First-principles data

With r²SCAN ΔSCF on r²SCAN+rVV10 geometries, we obtain for a Cl atom (in AlCl2; bonded to Al; Cl-Al 2.08 Å) of reacted AlCl3 (split into AlCl2 (on F and O) and Cl (on Zn)) on fluorinated ZnO(10-10) (wurtzite) with F at 11.9 per nm² (surface coverage 0.75 nm⁻²) (remark: not checked against measurements; the surface is metastable, as it has a lower form; other products may be lower) a Cl 2p3/2 binding energy shift relative to Cl bonded to Al in gas-phase AlCl3 of -1.30 eV, an initial-state term of ΔEB(Cl 2p3/2) relative to Cl attached to Al in AlCl3 gas of -0.29 eV and a screening contribution to the Cl 2p3/2 binding energy shift with respect to Cl bound to Al in gaseous AlCl3 of -1.01 eV.
Calculations on a Cl atom (in Cl4Ta; bonded to Ta, and to Al of the surface; one of 2 alike) of the adsorbed product of the step TaCl5 → TaCl4* + Cl* on uncovered (111) face of aluminum (surface coverage 0.91 nm⁻²) with r²SCAN ΔSCF on r²SCAN+rVV10 geometries (remark: not checked against measurements; the product may have lower forms) yield a ΔEB(Cl 2p3/2) + Φ(adsorbate-free surface), relative to the average over 5 Cl bonded to Ta in gaseous TaCl5 of -2.80 eV, an initial-state part of the Cl 2p3/2 shift (relative to Cl bonded to Ta in gaseous TaCl5, a mean over 5 such atoms, after adding the adsorbate-free surface's work function) of -0.58 eV and a final-state (screening) part of the Cl 2p3/2 shift (relative to Cl bonded to Ta in gaseous TaCl5, a mean over 5 such atoms, after adding the adsorbate-free surface's work function) of -2.22 eV.